First-principles data

PBEsol run on AlN in F-43m, (110) slab, 10.8 Å film finished: EA = 3.07 eV; vs observed: AlN (wurtzite, P63mc): electron affinity = 1.9 eV (298 K)
PBEsol run on BiSbTe3, Bi_Sb^× defect in a sheet, 20-atom cell finished: EA = 4.37 eV